## AuLa2Rh2 [#65]
r²SCAN results
remark: metallic, and in good metals electrons carry most of the heat
κe (Wiedemann–Franz, 300 K): 15 W m⁻¹ K⁻¹
bulk modulus divided by modulus of rigidity: 4.74
compressional wave velocity: 3.23 km/s
transverse sound velocity: 1.31 km/s
average sound speed v_avg: 1.48 km/s
Debye characteristic temperature: 155 K
minimum lattice thermal conductivity: 0.40 W m⁻¹ K⁻¹

## LaMgPt4 [F-43m]
r²SCAN results
remark: metallic, and in good metals electrons carry most of the heat
κe (Wiedemann–Franz, 300 K): 22 W m⁻¹ K⁻¹
bulk modulus divided by modulus of rigidity: 2.90
compressional wave velocity: 4.12 km/s
transverse sound velocity: 2.00 km/s
average sound speed v_avg: 2.25 km/s
Debye characteristic temperature: 252 K
minimum lattice thermal conductivity: 0.64 W m⁻¹ K⁻¹

## AuNiTaTi [#99]
r²SCAN results
remark: metallic, and in good metals electrons carry most of the heat
κe (Wiedemann–Franz, 300 K): 49 W m⁻¹ K⁻¹
bulk modulus divided by modulus of rigidity: 2.33
compressional wave velocity: 4.78 km/s
transverse sound velocity: 2.50 km/s
average sound speed v_avg: 2.79 km/s
Debye characteristic temperature: 334 K
minimum lattice thermal conductivity: 0.88 W m⁻¹ K⁻¹

## V3PtN [Pm-3m]
r²SCAN results
remark: metallic, and in good metals electrons carry most of the heat
κe (Wiedemann–Franz, 300 K): 18 W m⁻¹ K⁻¹
bulk modulus divided by modulus of rigidity: 1.56
compressional wave velocity: 6.53 km/s
transverse sound velocity: 3.84 km/s
average sound speed v_avg: 4.26 km/s
Debye characteristic temperature: 550 K
minimum lattice thermal conductivity: 1.5 W m⁻¹ K⁻¹